Compound, Space group, Case, Theory, Remark, Substitution energy [eV]
barium thallium arsenide (BaTlAs), P3m1, "zinc-on-thallium substitution (ZnTl), 1 in 9", GGA-PBEsol, -, 0.58
MgCdSe2, P-4m2, "As substituting for Se, 1 in 16", r2SCAN+rVV10, doubtful: it includes the strain energy of another functional's geometry, 2.70
Mg₂SiTe₄, I4̄2m, "gallium-on-silicon substitution (GaSi), 1 in 8", r²SCAN, -, 0.21
Cs2Cu2ZrTe4, C222, "Sc substituting for Zr, 1 in 4", GGA-PBEsol, -, 0.19